Simulation summary

Formula, Symmetry, Theory, Result
Lu4Ba3O9, "R3, #146", r2SCAN+rVV10, hydrostatic piezoelectric coefficient dh 2.0 pC/N; minimum principal strain per unit electric field along the polar axis 0.2 pC/N; maximum shear piezoelectric coefficient 4.6 pC/N; highest piezoelectric coupling k² for thickness-shear vibration 0.7 %
wurtzite zinc telluride, "P6_3mc, #186", r2SCAN+rVV10, hydrostatic piezoelectric coefficient dh 0.7 pC/N; minimum principal strain per unit electric field along the polar axis -0.2 pC/N; maximum shear piezoelectric coefficient 0.87 pC/N; highest piezoelectric coupling k² for thickness-shear vibration 0.0 %
wurtz-stannite GaCd2AgS4, -, DFT-r2SCAN, hydrostatic piezoelectric coefficient dh 0.9 pC/N; minimum principal strain per unit electric field along the polar axis -4.6 pC/N; maximum shear piezoelectric coefficient 12.2 pC/N; highest piezoelectric coupling k² for thickness-shear vibration 4.1 %
Ga2ZnGeN4, "Pmn2_1, #31", DFT-r2SCAN, hydrostatic piezoelectric coefficient dh 0.3 pC/N; minimum principal strain per unit electric field along the polar axis -1.4 pC/N; maximum shear piezoelectric coefficient 3.7 pC/N; highest piezoelectric coupling k² for thickness-shear vibration 1.9 %
zinc-blende CdTe, F-43m, r2SCAN+rVV10, hydrostatic piezoelectric coefficient dh 0.0 pC/N; maximum shear piezoelectric coefficient 4.51 pC/N; highest piezoelectric coupling k² for thickness-shear vibration 0.4 %
AlSiCN, "P3m1, #156", DFT-r2SCAN, hydrostatic piezoelectric coefficient dh 0.48 pC/N; minimum principal strain per unit electric field along the polar axis -1.1 pC/N; maximum shear piezoelectric coefficient 3.5 pC/N; highest piezoelectric coupling k² for thickness-shear vibration 2.4 %
BeCdS2, "Pna2_1, #33", DFT-r2SCAN, hydrostatic piezoelectric coefficient dh 0.7 pC/N; minimum principal strain per unit electric field along the polar axis -2.2 pC/N; maximum shear piezoelectric coefficient 6.31 pC/N; highest piezoelectric coupling k² for thickness-shear vibration 1.4 %
CuErLi2Br6, "C2, #5", r2SCAN+rVV10, hydrostatic piezoelectric coefficient dh 15.1 pC/N; minimum principal strain per unit electric field along the polar axis -9.46 pC/N; maximum shear piezoelectric coefficient 49.3 pC/N; highest piezoelectric coupling k² for thickness-shear vibration 16.6 %
scandium metaphosphate, "Cc, #9", DFT-r2SCAN, hydrostatic piezoelectric coefficient dh 0.81 pC/N; maximum shear piezoelectric coefficient 0.8 pC/N; highest piezoelectric coupling k² for thickness-shear vibration 0.0 %
TiLi11Sb5, "Cm, #8", DFT-r2SCAN, hydrostatic piezoelectric coefficient dh 4.2 pC/N; maximum shear piezoelectric coefficient 11.4 pC/N; highest piezoelectric coupling k² for thickness-shear vibration 1.5 %
Cs2Te3, "Cmc2_1, #36", r2SCAN+rVV10, hydrostatic piezoelectric coefficient dh 20.9 pC/N; minimum principal strain per unit electric field along the polar axis -4.6 pC/N; maximum shear piezoelectric coefficient 31.2 pC/N; highest piezoelectric coupling k² for thickness-shear vibration 7.9 %
barium zincate, "P3_121, #152", r2SCAN+rVV10, hydrostatic piezoelectric coefficient dh 0.0 pC/N; maximum shear piezoelectric coefficient 23.6 pC/N; highest piezoelectric coupling k² for thickness-shear vibration 13.7 %
Sc2SnO5, Amm2, DFT-r2SCAN, hydrostatic piezoelectric coefficient dh 0.5 pC/N; minimum principal strain per unit electric field along the polar axis -0.45 pC/N; maximum shear piezoelectric coefficient 2.6 pC/N; highest piezoelectric coupling k² for thickness-shear vibration 0.2 %
Mg2CdS3, Fdd2, DFT-r2SCAN, hydrostatic piezoelectric coefficient dh 0.0 pC/N; minimum principal strain per unit electric field along the polar axis -5.0 pC/N; maximum shear piezoelectric coefficient 10.36 pC/N; highest piezoelectric coupling k² for thickness-shear vibration 4.8 %
chalcopyrite silver aluminum telluride, -, r2SCAN+rVV10, hydrostatic piezoelectric coefficient dh 0.0 pC/N; maximum shear piezoelectric coefficient 5.61 pC/N; highest piezoelectric coupling k² for thickness-shear vibration 0.9 %
Zn2MgO3, "Imm2, #44", DFT-r2SCAN, hydrostatic piezoelectric coefficient dh 0.2 pC/N; minimum principal strain per unit electric field along the polar axis -5.4 pC/N; maximum shear piezoelectric coefficient 11.2 pC/N; highest piezoelectric coupling k² for thickness-shear vibration 11.9 %